DFT results

Calculations on the cleavage of the Si–N bond of the silicon nitride cluster model Si(OH)$_3$-NH$_2$ by HF in aqueous solution (6 extra explicit H2O, [etchant] = 1 M, associative pathway) with LC-ωPBE-D3(BJ)/SMD//B3LYP-D4 (remark: this method missed its lab check; the change with temperature is unreliable; ωB97M-V's Si-N barriers are far below those from measured etch rates) yield a log10 of the Eyring rate per bond in s⁻¹ (80 °C, 1 mol/L of etchant) of 7.6.

Calculations on the aqueous cleavage of the Si-Br bond of Si(SiH3)3-Br (a cluster model of silicon after a halogen's etch) by HF2⁻ (2 further explicit waters, etchant at 1 mol/L, associative path) with LC-ωPBE-D3(BJ)/SMD//B3LYP-D4 (remark: this method missed its lab check; the change with temperature is unreliable; rough, as its top isn't a saddle) yield a log10 of the Eyring rate per bond in s⁻¹ (80 °C, 1 mol/L of etchant) of 6.7.

Calculations on the aqueous cleavage of the Si-Si bond of Si(OH)2-Si on an edge of a ten-atom cage cut from silicon and capped with H, as on a (100) face (a cluster model of silicon) by HF2⁻ with NH4⁺ (3 further explicit waters, etchant at 1 mol/L, its parts already together, associative path) with PBE0-D3(BJ)/SMD//B3LYP-D4 (remark: this method missed its lab check; the change with temperature is unreliable) yield a log10 of the Eyring rate per bond in s⁻¹ (80 °C, 1 mol/L of preassociated etchant) of 3.0.

With PBE0-D3(BJ)/SMD//B3LYP-D4, we obtain for the aqueous cleavage of the Ge-O bond of GeF3-OSi(OH)3 (a cluster model of a silicate of Ge) by H3PO4 (3 further explicit waters, etchant at 1 mol/L, associative path) (remark: this method missed its lab check; the change with temperature is unreliable) a log10 of the Eyring rate per bond in s⁻¹ (80 °C, 1 mol/L of etchant) of 5.4 and a log10 of the Eyring rate per bond in s⁻¹ (160 °C, 1 mol/L of etchant) of 6.7.

Calculations on the oxidation of the Ga–As bond in the GaAs cluster model Ga(OH)$_2$(H$_2$O)-AsH$_2$ by H$_2$O$_2$ in aqueous solution (extra explicit H2O: 3, etchant: 1 mol/L, reaction type: multistep oxidation) with ωB97M-V/C-PCM//B3LYP-D4 (remark: this method missed its lab check; B3LYP-D4 and ωB97M-V disagree, so the saddle may be misplaced; probably too high, as this functional overestimates saddles with a long O-O bond; the metal has fewer neighbors than in many solids, so may react far more easily than its film; the metal may hold too few waters; ωB97M-V's barriers on metals are below measured ones) yield a log10 of the Eyring rate per bond in s⁻¹ (25 °C, 1 mol/L of etchant) of -10.3.

With r²SCAN-D4/SMD//B3LYP-D4, we obtain for the aqueous oxidation of the Ge-Si bond of Ge(OH)F2-SiH3 (a cluster model of SiGe) by HO2⁻ (3 further explicit waters, etchant at 1 mol/L, multistep oxidation) (remark: this method missed its lab check; the change with temperature is unreliable; ωB97M-V's barriers for Ge and SiGe are far above those from measured etch rates) a log10 of the Eyring rate per bond in s⁻¹ (80 °C, 1 mol/L of etchant) of 7.3.

Calculations on the aqueous oxidation of the Ge-H bond of GeH2(SiH3)-H (a cluster model of SiGe) by H2O2 with F⁻ (3 further explicit waters, etchant at 1 mol/L, its parts already together, one-step oxidation) with r²SCAN-D4/SMD//B3LYP-D4 (remark: this method missed its lab check; the change with temperature is unreliable; B3LYP-D4 and ωB97M-V disagree, so the saddle may be misplaced; ωB97M-V's barriers for Ge and SiGe are far above those from measured etch rates) yield a log10 of the Eyring rate per bond in s⁻¹ (80 °C, 1 mol/L of preassociated etchant) of -2.1.

Calculations on Br$_2$-mediated oxidation of the Si-Si bond of SiH$_3$-SiH$_3$ (cluster model for Si) in water (one-step oxidation, [etchant] = 1 M, 3 extra explicit H2O) with LC-ωPBE-D3(BJ)/SMD//B3LYP-D4 (remark: this method missed its lab check; the change with temperature is unreliable) yield a log10 of the Eyring rate per bond in s⁻¹ (80 °C, 1 mol/L of etchant) of -3.4.

With r²SCAN-D4/SMD//B3LYP-D4, we obtain for Si-C scission of SiF$_3$-CF$_3$ by F⁻ in water, modelling a low-k film before or after plasma exposure (3 extra explicit H2O, [etchant] = 1 M, associative pathway) (remark: this method missed its lab check; the change with temperature is unreliable) a log10 of the Eyring rate per bond in s⁻¹ (80 °C, 1 mol/L of etchant) of -3.9.

With PBE0-D3(BJ)/SMD//B3LYP-D4, we obtain for the cleavage of the Si–N bond of the silicon nitride cluster model SiF$_3$-NHSiF$_3$ by H$_3$PO$_4$ in aqueous solution (3 extra explicit H2O, [etchant] = 1 M, associative pathway) (remark: this method missed its lab check; the change with temperature is unreliable; ωB97M-V's Si-N barriers are far below those from measured etch rates) a log10 of the Eyring rate per bond in s⁻¹ (80 °C, 1 mol/L of etchant) of 6.0 and a log10 of the Eyring rate per bond in s⁻¹ (160 °C, 1 mol/L of etchant) of 5.9.

With PBE0-D3(BJ)/SMD//B3LYP-D4, we obtain for the aqueous cleavage of the B-O bond of B(OH)2-OSi(OH)3 (a cluster model of borosilicate glass) by HF2⁻ (1 further explicit water, etchant at 1 mol/L, associative path) (remark: this method missed its lab check; the change with temperature is unreliable; with so few waters the barrier may be far off) a log10 of the Eyring rate per bond in s⁻¹ (80 °C, 1 mol/L of etchant) of 4.2.

With r²SCAN-D4/SMD//B3LYP-D4, we obtain for aqueous-phase scission of the zirconium–oxygen bond in Zr(OH)$_3$-OZr(OH)$_3$ (a molecular model for ZrO$_2$) by the F⁻ ion (2 additional explicit water molecules, 1 M etchant, pathway in which the metal first binds the incoming group) (remark: this method missed its lab check; the change with temperature is unreliable; the metal has fewer neighbors than in many solids, so may react far more easily than its film; the metal may hold too few waters; ωB97M-V's barriers on metals are below measured ones; forms with a further bridge, which can be much lower, were left out) a log10 of the Eyring rate per bond in s⁻¹ (80 °C, 1 mol/L of etchant) of 5.4.